Simulation summary

| Formula | Space group | Theory | Volume [Å³ per atom] |
|---|---|---|---|
| NbRu5 | Cmmm, no. 65 | DFT (r2SCAN) | 14.3 |